Relaxed structures from a DFT study of S on Si's site at the Frank partial of interstitial type in Si (Fd-3m)

They can include metastable forms and reference structures, such as a clean host or a free molecule. Learned potentials proposed many of the starting structures, and made any amorphous part.

The defect in the dipole's cell (SSi623, charge +2), relaxed in r2SCAN:
624
Lattice="20.0514 -20.3168 -0.0005 20.2121 20.3168 -0.0013 0 0 15.3992" pbc="T T T"
Si 25.359 -12.397 0.019
Si 18.652 -9.75 0.02
Si 14.121 -9.155 0.008
Si 20.901 -9.007 0.037
Si 14.135 -6.764 0.044
Si 25.565 6.789 0.036
Si 18.797 9.022 0.035
Si 25.581 9.182 0
Si 21.045 9.771 0.014
Si 14.331 12.403 0.017
Si 25.369 -10.055 0.053
Si 27.655 -9.532 0.095
Si 27.644 -7.153 0.105
Si 20.922 -6.656 0.074
Si 29.908 -6.576 0.113
Si 23.202 -5.974 0.089
Si 16.371 -5.893 0.065
Si 29.921 -4.18 0.147
Si 23.243 -3.597 0.125
Si 16.384 -3.514 0.113
Si 25.536 -2.906 0.142
Si 11.799 -2.809 0.12
Si 18.663 -2.735 0.119
Si 21.043 2.752 0.116
Si 27.926 2.828 0.099
Si 23.322 3.532 0.104
Si 16.454 3.606 0.132
Si 23.331 5.913 0.059
Si 16.495 5.981 0.093
Si 9.777 6.558 0.127
Si 18.774 6.671 0.072
Si 12.041 7.139 0.112
Si 12.036 9.521 0.093
Si 14.319 10.057 0.054
Si 25.584 -0.483 0.224
Si 18.719 -0.364 0.18
Si 20.999 0.38 0.174
Si 14.167 2.895 0.161
Si 9.759 4.162 0.174
Si 27.894 0.312 0.326
Si 14.177 0.475 0.274
Si 11.915 -0.294 0.425
Si 8.296 -1.338 1.473
Si 6.008 -1.136 1.601
Si 33.67 -1.079 1.686
Si 5.95 1.125 1.659
Si 33.762 1.186 1.689
S 31.584 1.532 1.672
Si 3.84 1.956 1.745
Si 37.817 1.994 1.745
Si 22.081 18.349 1.736
Si 19.748 -19.144 1.757
Si 17.57 -15.982 1.849
Si 6.384 -4.767 1.842
Si 8.501 -3.633 1.841
Si 35.799 -1.923 1.752
Si 22.127 16.008 1.837
Si 19.933 19.162 1.757
Si 24.12 -16.062 1.873
Si 19.767 -15.195 1.862
Si 26.443 -13.254 1.943
Si 13.099 -13.16 1.886
Si 19.761 -12.864 1.902
Si 15.286 -12.208 1.899
Si 21.996 -12.139 1.92
Si 15.281 -9.854 1.931
Si 10.81 -9.565 1.897
Si 17.51 -9.007 1.949
Si 10.856 -7.187 1.89
Si 33.319 -4.731 1.902
Si 35.609 -4.232 1.871
Si 31.253 3.763 1.918
Si 6.364 4.737 1.899
Si 33.378 4.836 1.87
Si 28.84 7.219 1.893
Si 22.195 9.032 1.942
Si 28.889 9.6 1.893
Si 24.422 9.889 1.922
Si 17.702 12.156 1.917
Si 24.43 12.247 1.886
Si 19.936 12.884 1.896
Si 26.612 13.224 1.867
Si 13.243 13.256 1.944
Si 19.932 15.215 1.854
Si 28.739 -10.446 2.024
Si 22.015 -9.803 1.959
Si 24.292 -9.179 1.98
Si 30.994 -7.5 2.026
Si 24.314 -6.813 2.011
Si 17.522 -6.646 1.987
Si 26.597 -6.198 2.033
Si 12.978 -6.025 1.972
Si 19.785 -5.876 2.002
Si 12.967 -3.589 2.034
Si 19.816 -3.513 2.039
Si 15.229 -2.732 2.045
Si 24.485 2.748 2.031
Si 19.888 3.531 2.037
Si 26.745 3.606 2.017
Si 19.917 5.895 1.999
Si 26.725 6.048 1.961
Si 13.108 6.206 2.04
Si 22.179 6.67 1.98
Si 15.387 6.827 2.014
Si 8.695 7.492 2.037
Si 15.408 9.192 1.98
Si 17.682 9.82 1.956
Si 10.953 10.437 2.021
Si 26.641 -3.784 2.062
Si 28.927 -3.133 2.104
Si 22.107 -2.787 2.051
Si 22.159 -0.411 2.092
Si 17.577 0.425 2.113
Si 24.444 0.35 2.131
Si 17.599 2.8 2.058
Si 10.793 3.155 2.133
Si 13.072 3.799 2.077
Si 15.308 -0.338 2.17
Si 28.892 -0.664 2.349
Si 10.874 0.718 2.425
Si 8.822 -0.069 3.336
Si 30.893 0.174 3.361
Si 5.03 -1.927 3.548
Si 32.518 -1.551 3.631
Si 7.148 1.595 3.58
Si 34.718 1.979 3.629
Si 20.756 -18.338 3.69
Si 2.874 -1.159 3.652
Si 36.831 -1.138 3.673
Si 2.841 1.155 3.67
Si 36.853 1.173 3.673
Si 18.918 18.352 3.681
Si 20.837 -15.997 3.783
Si 23.053 -15.261 3.801
Si 16.499 -15.204 3.787
Si 16.446 -12.885 3.822
Si 23.082 -12.947 3.843
Si 18.659 -12.086 3.833
Si 11.957 -10.214 3.824
Si 9.706 -6.535 3.805
Si 5.179 -4.216 3.757
Si 9.725 -4.146 3.789
Si 32.233 -3.857 3.816
Si 7.446 3.879 3.821
Si 29.967 4.178 3.839
Si 34.545 4.266 3.795
Si 29.996 6.578 3.805
Si 32.13 7.74 3.812
Si 25.581 9.181 3.848
Si 27.739 10.253 3.818
Si 21.049 12.112 3.824
Si 27.784 12.618 3.797
Si 23.261 12.92 3.807
Si 16.61 12.963 3.837
Si 23.223 15.241 3.767
Si 16.638 15.28 3.796
Si 18.857 16.011 3.776
Si 25.361 -12.392 3.868
Si 25.375 -10.049 3.903
Si 18.656 -9.747 3.87
Si 27.659 -9.523 3.943
Si 14.121 -9.153 3.859
Si 20.905 -9.003 3.887
Si 14.135 -6.762 3.894
Si 20.926 -6.653 3.923
Si 23.206 -5.968 3.939
Si 16.371 -5.892 3.915
Si 23.332 5.912 3.906
Si 16.495 5.982 3.942
Si 18.774 6.671 3.921
Si 25.565 6.787 3.883
Si 18.797 9.022 3.884
Si 12.037 9.522 3.943
Si 21.045 9.771 3.863
Si 14.32 10.055 3.903
Si 14.333 12.4 3.867
Si 27.653 -7.139 3.956
Si 29.916 -6.56 3.963
Si 29.928 -4.16 4.003
Si 23.249 -3.593 3.972
Si 16.384 -3.512 3.963
Si 25.539 -2.891 3.995
Si 11.799 -2.809 3.969
Si 18.664 -2.734 3.968
Si 18.725 -0.363 4.024
Si 21.009 0.38 4.013
Si 21.044 2.752 3.963
Si 27.9 2.831 3.959
Si 14.167 2.895 4.01
Si 23.324 3.531 3.95
Si 16.454 3.606 3.98
Si 9.759 4.161 4.024
Si 9.777 6.558 3.977
Si 12.041 7.139 3.962
Si 25.549 -0.472 4.093
Si 14.176 0.474 4.122
Si 27.813 0.312 4.219
Si 11.914 -0.294 4.273
Si 8.292 -1.338 5.324
Si 31.426 1.414 5.358
Si 6.003 -1.137 5.453
Si 33.75 -1.099 5.542
Si 5.947 1.124 5.511
Si 33.703 1.16 5.496
Si 19.757 -19.147 5.618
Si 35.852 -1.945 5.606
Si 3.836 1.956 5.598
Si 37.83 1.991 5.615
Si 22.079 18.348 5.585
Si 19.93 19.159 5.606
Si 24.12 -16.062 5.723
Si 17.577 -15.985 5.706
Si 19.77 -15.196 5.715
Si 13.092 -13.178 5.733
Si 15.276 -12.213 5.748
Si 10.808 -9.564 5.747
Si 10.855 -7.186 5.74
Si 6.383 -4.766 5.692
Si 33.328 -4.721 5.742
Si 35.624 -4.244 5.721
Si 8.501 -3.633 5.691
Si 31.208 3.698 5.734
Si 6.364 4.738 5.748
Si 33.325 4.817 5.716
Si 28.841 7.218 5.742
Si 28.889 9.599 5.741
Si 24.43 12.247 5.735
Si 19.937 12.883 5.746
Si 26.612 13.225 5.717
Si 19.933 15.214 5.706
Si 22.127 16.006 5.687
Si 26.443 -13.253 5.792
Si 19.762 -12.865 5.754
Si 21.996 -12.14 5.771
Si 15.279 -9.858 5.781
Si 22.013 -9.805 5.809
Si 24.289 -9.182 5.829
Si 17.508 -9.008 5.798
Si 17.521 -6.648 5.836
Si 12.977 -6.025 5.822
Si 19.917 5.895 5.847
Si 26.721 6.053 5.814
Si 22.179 6.67 5.828
Si 22.195 9.032 5.791
Si 15.409 9.191 5.829
Si 17.683 9.821 5.805
Si 24.422 9.889 5.771
Si 17.702 12.158 5.765
Si 13.247 13.265 5.786
Si 28.74 -10.443 5.872
Si 30.999 -7.494 5.874
Si 24.307 -6.819 5.861
Si 26.588 -6.206 5.883
Si 19.784 -5.877 5.85
Si 26.622 -3.798 5.913
Si 12.967 -3.589 5.884
Si 19.816 -3.514 5.888
Si 22.105 -2.785 5.9
Si 15.228 -2.732 5.894
Si 22.139 -0.409 5.948
Si 17.599 2.801 5.906
Si 24.474 2.75 5.884
Si 19.887 3.531 5.885
Si 26.73 3.616 5.875
Si 13.072 3.798 5.926
Si 13.109 6.205 5.889
Si 15.388 6.827 5.865
Si 8.696 7.494 5.886
Si 10.955 10.442 5.869
Si 28.899 -3.156 5.962
Si 15.308 -0.338 6.017
Si 17.577 0.425 5.957
Si 24.41 0.354 5.989
Si 10.793 3.154 5.983
Si 28.832 -0.714 6.231
Si 10.876 0.717 6.274
Si 8.822 -0.069 7.186
Si 30.866 0.08 7.165
Si 5.024 -1.929 7.401
Si 32.531 -1.584 7.444
Si 7.148 1.595 7.43
Si 34.662 1.958 7.444
Si 2.866 -1.161 7.506
Si 36.845 -1.139 7.532
Si 2.841 1.152 7.526
Si 36.812 1.174 7.522
Si 18.928 18.353 7.541
Si 20.756 -18.342 7.551
Si 20.838 -16 7.636
Si 16.479 -15.215 7.632
Si 5.18 -4.218 7.609
Si 9.725 -4.145 7.639
Si 34.522 4.248 7.628
Si 27.784 12.617 7.646
Si 23.224 15.241 7.618
Si 16.641 15.272 7.649
Si 18.857 16.011 7.628
Si 23.054 -15.262 7.652
Si 16.438 -12.894 7.669
Si 23.081 -12.949 7.693
Si 25.361 -12.395 7.718
Si 18.651 -12.091 7.682
Si 11.956 -10.218 7.673
Si 18.652 -9.751 7.72
Si 14.118 -9.154 7.708
Si 20.9 -9.007 7.736
Si 14.134 -6.763 7.743
Si 9.706 -6.535 7.655
Si 32.244 -3.873 7.665
Si 7.445 3.879 7.67
Si 29.958 4.19 7.664
Si 29.989 6.577 7.662
Si 25.562 6.791 7.735
Si 32.124 7.736 7.657
Si 18.798 9.022 7.733
Si 25.58 9.184 7.7
Si 21.046 9.77 7.714
Si 27.74 10.252 7.667
Si 21.049 12.111 7.675
Si 14.333 12.403 7.713
Si 23.262 12.919 7.658
Si 16.612 12.958 7.689
Si 25.373 -10.052 7.752
Si 27.657 -9.526 7.793
Si 27.651 -7.145 7.803
Si 20.921 -6.656 7.772
Si 29.915 -6.567 7.812
Si 23.2 -5.972 7.788
Si 16.369 -5.893 7.764
Si 29.934 -4.17 7.848
Si 23.24 -3.596 7.822
Si 16.382 -3.514 7.811
Si 25.526 -2.891 7.844
Si 11.799 -2.809 7.819
Si 18.66 -2.735 7.816
Si 21.038 2.752 7.814
Si 27.897 2.834 7.808
Si 23.315 3.534 7.802
Si 16.455 3.605 7.831
Si 23.329 5.915 7.757
Si 16.497 5.981 7.792
Si 9.777 6.557 7.825
Si 18.776 6.671 7.771
Si 12.042 7.138 7.81
Si 12.038 9.52 7.79
Si 14.32 10.058 7.751
Si 25.521 -0.469 7.944
Si 18.711 -0.364 7.874
Si 20.985 0.38 7.863
Si 14.168 2.895 7.86
Si 9.759 4.161 7.873
Si 14.18 0.475 7.972
Si 11.916 -0.294 8.123
Si 27.78 0.313 8.078
Si 8.293 -1.34 9.173
Si 31.374 1.368 9.152
Si 6.004 -1.137 9.302
Si 33.659 1.151 9.33
Si 33.731 -1.11 9.372
Si 5.948 1.124 9.363
Si 22.074 18.348 9.444
Si 19.735 -19.147 9.47
Si 17.567 -15.989 9.55
Si 6.384 -4.77 9.544
Si 8.501 -3.634 9.542
Si 35.838 -1.947 9.452
Si 3.838 1.954 9.451
Si 37.8 1.986 9.463
Si 22.127 16.007 9.538
Si 19.924 19.159 9.469
Si 24.12 -16.064 9.574
Si 19.762 -15.2 9.563
Si 26.442 -13.256 9.641
Si 13.085 -13.192 9.576
Si 19.757 -12.869 9.602
Si 15.268 -12.22 9.595
Si 21.991 -12.144 9.62
Si 15.274 -9.864 9.629
Si 10.808 -9.564 9.596
Si 17.503 -9.013 9.647
Si 10.855 -7.186 9.59
Si 33.324 -4.734 9.594
Si 35.618 -4.247 9.571
Si 31.194 3.662 9.552
Si 6.364 4.736 9.598
Si 33.309 4.8 9.553
Si 28.835 7.225 9.593
Si 22.195 9.032 9.643
Si 28.887 9.602 9.594
Si 24.423 9.889 9.623
Si 17.703 12.155 9.617
Si 24.43 12.247 9.587
Si 19.937 12.883 9.597
Si 26.615 13.22 9.57
Si 13.246 13.256 9.639
Si 19.933 15.215 9.556
Si 28.739 -10.449 9.72
Si 22.009 -9.809 9.658
Si 24.285 -9.187 9.678
Si 30.998 -7.508 9.719
Si 24.302 -6.824 9.709
Si 17.516 -6.652 9.685
Si 26.583 -6.213 9.729
Si 12.977 -6.025 9.672
Si 19.778 -5.881 9.699
Si 12.968 -3.589 9.734
Si 19.807 -3.518 9.737
Si 22.093 -2.791 9.748
Si 15.229 -2.732 9.745
Si 24.465 2.749 9.734
Si 19.888 3.532 9.739
Si 26.723 3.614 9.719
Si 19.918 5.896 9.7
Si 26.718 6.053 9.664
Si 13.109 6.206 9.739
Si 22.18 6.67 9.681
Si 15.388 6.827 9.714
Si 8.695 7.489 9.735
Si 15.409 9.192 9.678
Si 17.683 9.819 9.656
Si 10.954 10.432 9.717
Si 26.614 -3.805 9.756
Si 28.895 -3.17 9.8
Si 22.111 -0.414 9.794
Si 17.578 0.425 9.813
Si 24.368 0.352 9.827
Si 17.6 2.801 9.759
Si 10.793 3.155 9.832
Si 13.073 3.799 9.776
Si 15.309 -0.338 9.87
Si 28.822 -0.727 10.061
Si 10.878 0.717 10.123
Si 8.825 -0.07 11.034
Si 30.85 0.078 11.014
Si 5.028 -1.927 11.25
Si 32.514 -1.586 11.28
Si 7.153 1.595 11.279
Si 34.619 1.948 11.285
Si 20.745 -18.343 11.4
Si 2.871 -1.159 11.357
Si 36.81 -1.14 11.388
Si 2.833 1.153 11.376
Si 36.777 1.174 11.373
Si 18.903 18.355 11.399
Si 20.833 -16.001 11.483
Si 23.05 -15.265 11.501
Si 16.471 -15.219 11.477
Si 23.077 -12.952 11.542
Si 16.433 -12.898 11.515
Si 18.646 -12.096 11.53
Si 11.956 -10.218 11.521
Si 9.707 -6.537 11.506
Si 5.178 -4.217 11.458
Si 9.726 -4.147 11.49
Si 32.231 -3.877 11.514
Si 7.446 3.88 11.52
Si 29.96 4.18 11.491
Si 34.514 4.242 11.464
Si 29.992 6.571 11.504
Si 32.124 7.736 11.5
Si 27.744 10.245 11.526
Si 21.048 12.112 11.526
Si 27.787 12.612 11.502
Si 23.261 12.92 11.508
Si 16.61 12.958 11.54
Si 23.222 15.242 11.469
Si 16.641 15.273 11.496
Si 18.855 16.012 11.477
Si 25.357 -12.4 11.567
Si 25.367 -10.058 11.601
Si 18.647 -9.755 11.568
Si 27.653 -9.536 11.64
Si 14.118 -9.155 11.556
Si 20.896 -9.012 11.585
Si 27.644 -7.158 11.649
Si 14.134 -6.764 11.593
Si 20.915 -6.662 11.62
Si 23.193 -5.982 11.636
Si 16.37 -5.893 11.615
Si 23.332 5.913 11.611
Si 16.496 5.982 11.642
Si 18.774 6.671 11.622
Si 25.566 6.79 11.589
Si 18.797 9.023 11.585
Si 25.582 9.182 11.552
Si 12.037 9.52 11.641
Si 21.045 9.771 11.565
Si 14.32 10.054 11.602
Si 14.333 12.398 11.564
Si 29.911 -6.588 11.654
Si 29.922 -4.199 11.681
Si 23.229 -3.606 11.668
Si 16.383 -3.514 11.663
Si 25.512 -2.909 11.686
Si 11.8 -2.81 11.669
Si 18.662 -2.736 11.669
Si 18.717 -0.364 11.732
Si 20.996 0.379 11.726
Si 21.042 2.752 11.668
Si 27.892 2.83 11.652
Si 14.168 2.895 11.711
Si 23.321 3.533 11.657
Si 16.454 3.606 11.681
Si 9.759 4.161 11.723
Si 9.777 6.557 11.676
Si 12.042 7.138 11.661
Si 25.475 -0.482 11.765
Si 14.178 0.475 11.823
Si 27.711 0.299 11.865
Si 11.916 -0.294 11.974
Si 8.297 -1.339 13.022
Si 31.336 1.41 12.99
Si 6.009 -1.137 13.15
Si 33.68 -1.103 13.227
Si 5.952 1.125 13.208
Si 33.62 1.159 13.188
Si 19.723 -19.146 13.32
Si 35.802 -1.943 13.317
Si 3.842 1.956 13.294
Si 37.783 1.985 13.309
Si 22.074 18.35 13.291
Si 19.923 19.16 13.314
Si 24.119 -16.062 13.422
Si 17.563 -15.99 13.395
Si 19.759 -15.203 13.411
Si 13.086 -13.181 13.422
Si 15.272 -12.216 13.443
Si 10.811 -9.569 13.447
Si 10.856 -7.19 13.441
Si 6.384 -4.766 13.392
Si 33.328 -4.737 13.432
Si 35.618 -4.247 13.419
Si 8.502 -3.633 13.391
Si 31.194 3.699 13.4
Si 6.364 4.737 13.448
Si 33.318 4.813 13.393
Si 24.43 12.247 13.436
Si 19.935 12.885 13.447
Si 26.612 13.225 13.418
Si 19.93 15.216 13.407
Si 22.125 16.008 13.388
Si 26.442 -13.255 13.491
Si 19.752 -12.873 13.451
Si 21.986 -12.152 13.47
Si 15.276 -9.861 13.478
Si 22 -9.819 13.507
Si 24.273 -9.205 13.528
Si 17.505 -9.011 13.497
Si 17.52 -6.65 13.536
Si 12.978 -6.026 13.522
Si 19.917 5.895 13.549
Si 26.727 6.05 13.517
Si 22.179 6.67 13.531
Si 28.856 7.197 13.454
Si 22.195 9.032 13.492
Si 15.408 9.192 13.53
Si 28.896 9.584 13.452
Si 17.682 9.822 13.508
Si 24.422 9.889 13.472
Si 17.701 12.158 13.469
Si 13.243 13.252 13.488
Si 28.738 -10.447 13.571
Si 30.994 -7.503 13.572
Si 24.282 -6.848 13.558
Si 26.557 -6.256 13.578
Si 19.783 -5.879 13.551
Si 26.565 -3.867 13.602
Si 12.967 -3.59 13.584
Si 19.813 -3.516 13.589
Si 28.83 -3.276 13.629
Si 22.103 -2.79 13.602
Si 15.229 -2.733 13.595
Si 24.481 2.748 13.588
Si 17.599 2.801 13.609
Si 19.887 3.531 13.589
Si 26.74 3.613 13.571
Si 13.072 3.799 13.626
Si 13.109 6.206 13.59
Si 15.388 6.828 13.565
Si 8.695 7.491 13.585
Si 10.953 10.435 13.569
Si 22.14 -0.414 13.658
Si 15.307 -0.338 13.721
Si 17.576 0.424 13.664
Si 24.416 0.351 13.697
Si 10.793 3.155 13.683
Si 28.677 -0.867 13.751
Si 10.877 0.718 13.973
Si 30.724 -0.211 14.476
Si 8.825 -0.069 14.885
Si 5.03 -1.927 15.097
Si 7.151 1.595 15.128
Si 34.608 1.977 15.121
Si 20.757 -18.34 15.237
Si 32.477 -1.614 15.161
Si 2.875 -1.159 15.202
Si 36.816 -1.133 15.23
Si 2.843 1.154 15.218
Si 36.771 1.18 15.23
Si 18.907 18.358 15.243
Si 20.835 -15.999 15.331
Si 16.484 -15.211 15.326
Si 5.179 -4.216 15.307
Si 9.726 -4.146 15.339
Si 34.522 4.267 15.309
Si 27.785 12.616 15.346
Si 23.223 15.242 15.317
Si 18.851 16.015 15.328
Si 23.052 -15.263 15.35
Si 23.079 -12.95 15.392
Si 16.437 -12.89 15.365
Si 18.651 -12.091 15.38
Si 11.959 -10.22 15.374
Si 9.706 -6.536 15.354
Si 32.236 -3.908 15.362
Si 7.446 3.88 15.37
Si 30.003 4.137 15.376
Si 30.013 6.55 15.381
Si 32.135 7.731 15.357
Si 27.741 10.251 15.368
Si 21.049 12.112 15.374
Si 23.261 12.92 15.357
Si 16.608 12.963 15.392
Si 16.634 15.28 15.351
